Y2Sc8AlGaN12 (Cm) | r2SCAN0 (remark: doubtful: it includes the strain energy of another functional's geometry) | formation energy referenced to the P3m1 phases of YSc4GaN6 and YSc4AlN6: 0.140 meV per atom